Calculated properties

CaYIn4 [Pmmm] / r2SCAN / ε2 at 0.5 eV excluding the intraband (Drude) term 74 / ε2 at 0.75 eV excluding the intraband (Drude) term 43 / ε2 at 1 eV excluding the intraband (Drude) term 25 / ε2 at 1.25 eV excluding the intraband (Drude) term 23 / ε2 at 1.5 eV excluding the intraband (Drude) term 22 / ε2 at 2 eV excluding the intraband (Drude) term 27
ytterbium germanide (Yb3Ge8) [P-1, triclinic] / r2SCAN / ε2 at 0.5 eV excluding the intraband (Drude) term 42 / ε2 at 0.75 eV excluding the intraband (Drude) term 36 / ε2 at 1 eV excluding the intraband (Drude) term 24 / ε2 at 1.25 eV excluding the intraband (Drude) term 20 / ε2 at 1.5 eV excluding the intraband (Drude) term 20 / ε2 at 2 eV excluding the intraband (Drude) term 19